With rigid-ion Morse (force field), we obtain for ZrTiO4 (space group I-4m2) (remark: doubtful: the cell and its end members may not have kept one structure) an E_mix (ref. TiO2 and ZrO2, both I41/amd) of 34.66 meV/atom.
With rigid-ion Morse (force field), we obtain for ZrTi3O8 (space group No. 21) an E_mix (ref. TiO2 and ZrO2, both I41/amd) of 12.62 meV/atom.